Q: What does r2SCAN give for CoYSi (#62)?
A: The shortest Co–Si bond length is 2.41 angstrom and the shortest Y–Co bond length is 2.83 angstrom.

Task: estimate the r2SCAN result for Ga6MgSr12 (#204).
Answer: shortest Ga–Ga distance 2.47 angstrom, shortest Sr–Ga bond length 3.21 angstrom and shortest Sr–Mg bond length 4.10 angstrom

Task: estimate the r2SCAN+rVV10 result for CdNa2Br4 (#65).
Answer: shortest Cd–Br bond length 2.79 angstrom and shortest Na–Br bond length 2.91 angstrom

Task: estimate the r2SCAN result for CuFeRhS4 (P4122).
Answer: shortest Cu–S bond length 2.26 angstrom, shortest Fe–S bond length 2.31 angstrom and shortest Rh–S bond length 2.36 angstrom

Task: estimate the r2SCAN result for Ga2Ru3Sc (#164).
Answer: shortest Ru–Ga bond length 2.59 angstrom and shortest Sc–Ru bond length 2.62 angstrom

Q: What does r2SCAN give for GaFe6Y12 (#204)?
A: The shortest Fe–Fe distance is 2.19 angstrom, the shortest Y–Fe bond length is 2.78 angstrom and the shortest Y–Ga bond length is 3.44 angstrom.

Q: What does r2SCAN+rVV10 give for BiIn2Sb (#115)?
A: The shortest In–Sb bond length is 2.84 angstrom and the shortest In–Bi bond length is 2.89 angstrom.

Q: What does r2SCAN give for Pd5Se4 (#14)?
A: The shortest Pd–Se bond length is 2.43 angstrom.